gaseous RuF(CO)3, name: tricarbonylfluororuthenium | binary-encounter-Bethe (BEB) theory on Hartree-Fock orbitals with an ωB97M-V threshold (remark: not checked against measurements; Hartree-Fock's electronic state may differ from DFT's) | total electron ionization cross section at 70 eV 12.5 Å² | total electron ionization cross section at 100 eV 13.0 Å² | total electron ionization cross section at 200 eV 11.4 Å² | total electron ionization cross section at 500 eV 7.30 Å² | total electron ionization cross section at 1000 eV 4.58 Å²
gaseous InF(OH), name: fluoro(hydroxo)indium | binary-encounter-Bethe (BEB) theory on Hartree-Fock orbitals with an ωB97M-V threshold (remark: not checked against measurements) | total electron ionization cross section at 70 eV 6.21 Å² | total electron ionization cross section at 100 eV 6.47 Å² | total electron ionization cross section at 200 eV 5.79 Å² | total electron ionization cross section at 500 eV 3.80 Å² | total electron ionization cross section at 1000 eV 2.42 Å²
gaseous AuO, name: gold monoxide | binary-encounter-Bethe (BEB) theory on Hartree-Fock orbitals with an ωB97M-V threshold (remark: not checked against measurements; Hartree-Fock's electronic state may differ from DFT's) | total electron ionization cross section at 70 eV 7.03 Å² | total electron ionization cross section at 100 eV 7.08 Å² | total electron ionization cross section at 200 eV 6.02 Å² | total electron ionization cross section at 500 eV 3.76 Å² | total electron ionization cross section at 1000 eV 2.34 Å²
gaseous AlCl(NMe2)2, name: chlorobis(dimethylamido)aluminium | binary-encounter-Bethe (BEB) theory on Hartree-Fock orbitals with an ωB97M-V threshold (remark: not checked against measurements) | total electron ionization cross section at 70 eV 20.9 Å² | total electron ionization cross section at 100 eV 20.4 Å² | total electron ionization cross section at 200 eV 16.1 Å² | total electron ionization cross section at 500 eV 9.37 Å² | total electron ionization cross section at 1000 eV 5.66 Å²
gaseous SiH(OMe), name: hydrido(methoxo)silicon | binary-encounter-Bethe (BEB) theory on Hartree-Fock orbitals with an ωB97M-V threshold (remark: not checked against measurements) | total electron ionization cross section at 70 eV 7.98 Å² | total electron ionization cross section at 100 eV 7.68 Å² | total electron ionization cross section at 200 eV 6.03 Å² | total electron ionization cross section at 500 eV 3.51 Å² | total electron ionization cross section at 1000 eV 2.12 Å²
gaseous BiH2, name: bismuth dihydride | binary-encounter-Bethe (BEB) theory on Hartree-Fock orbitals with an ωB97M-V threshold (remark: not checked against measurements) | total electron ionization cross section at 70 eV 5.98 Å² | total electron ionization cross section at 100 eV 5.33 Å² | total electron ionization cross section at 200 eV 3.75 Å² | total electron ionization cross section at 500 eV 2.01 Å² | total electron ionization cross section at 1000 eV 1.17 Å²
gaseous BHCl, name: chlorohydridoboron | binary-encounter-Bethe (BEB) theory on Hartree-Fock orbitals with an ωB97M-V threshold (remark: not checked against measurements) | total electron ionization cross section at 70 eV 5.52 Å² | total electron ionization cross section at 100 eV 5.25 Å² | total electron ionization cross section at 200 eV 4.02 Å² | total electron ionization cross section at 500 eV 2.29 Å² | total electron ionization cross section at 1000 eV 1.37 Å²
gaseous IrCl(CO)2, name: dicarbonylchloroiridium | binary-encounter-Bethe (BEB) theory on Hartree-Fock orbitals with an ωB97M-V threshold (remark: not checked against measurements; Hartree-Fock's electronic state may differ from DFT's) | total electron ionization cross section at 70 eV 12.9 Å² | total electron ionization cross section at 100 eV 13.0 Å² | total electron ionization cross section at 200 eV 10.8 Å² | total electron ionization cross section at 500 eV 6.57 Å² | total electron ionization cross section at 1000 eV 4.05 Å²
gaseous AlBrI, name: bromoiodoaluminium | binary-encounter-Bethe (BEB) theory on Hartree-Fock orbitals with an ωB97M-V threshold (remark: not checked against measurements) | total electron ionization cross section at 70 eV 12.1 Å² | total electron ionization cross section at 100 eV 11.1 Å² | total electron ionization cross section at 200 eV 7.97 Å² | total electron ionization cross section at 500 eV 4.34 Å² | total electron ionization cross section at 1000 eV 2.55 Å²
gaseous V(O)Me, name: methyloxovanadium | binary-encounter-Bethe (BEB) theory on Hartree-Fock orbitals with an ωB97M-V threshold (remark: not checked against measurements; Hartree-Fock's electronic state may differ from DFT's) | total electron ionization cross section at 70 eV 8.31 Å² | total electron ionization cross section at 100 eV 8.23 Å² | total electron ionization cross section at 200 eV 6.81 Å² | total electron ionization cross section at 500 eV 4.16 Å² | total electron ionization cross section at 1000 eV 2.57 Å²
gaseous GaMe2(NH2), name: amidodimethylgallium | binary-encounter-Bethe (BEB) theory on Hartree-Fock orbitals with an ωB97M-V threshold (remark: not checked against measurements) | total electron ionization cross section at 70 eV 11.5 Å² | total electron ionization cross section at 100 eV 11.3 Å² | total electron ionization cross section at 200 eV 9.14 Å² | total electron ionization cross section at 500 eV 5.56 Å² | total electron ionization cross section at 1000 eV 3.46 Å²
gaseous MoCl2Br3, name: tribromodichloromolybdenum | binary-encounter-Bethe (BEB) theory on Hartree-Fock orbitals with an ωB97M-V threshold (remark: not checked against measurements; its ionization threshold is unsure; Hartree-Fock's electronic state may differ from DFT's) | total electron ionization cross section at 70 eV 20.9 Å² | total electron ionization cross section at 100 eV 20.0 Å² | total electron ionization cross section at 200 eV 15.4 Å² | total electron ionization cross section at 500 eV 8.82 Å² | total electron ionization cross section at 1000 eV 5.29 Å²